HISS gives interstitial H in amorphous InGaZnO4 (cooled at 3 K/ps) (168-atom sample no. 3, Fermi level at the conduction band minimum, against ½H2) (remark: a learned potential made the glass; the activation energy is too high, to judge by measurements) an E_f + E_m (lowest formation energy, long-range migration barrier), q = +1 of 0.68 eV.